Mg2N3P (#36) by r²SCAN → optical transition energy (median) 9.948 eV
Mg3Cd3SeSTe4 (Cm), 1 + 1 superlattice by HSE06 → average bond length from S to its 4 closest atoms 2.559 angstrom, average bond length from Se to its 4 closest atoms 2.626 angstrom
2H-copper aluminum dioxide (#194) by PBEsol → effective mass of electrons 0.69 m0
GeRu2SiZr (#123), m/n superlattice, m = 1, n = 1 by PET-OMAD-S (machine-learned potential) → incompressibility 180 GPa